First-principles data

Calculations on Te replacing S (TeS) (site 3 of 3) in orthorhombic Cu2SiS3 (space group Fdd2, no. 43) (1/12 substitution) with HSE06 yield a substitution energy of 0.95 eV. With HSE03, we obtain for hexagonal Nb-Ni compound NbNi3 (space group P63/mmc, no. 194) a calculated band gap of 0.00 eV.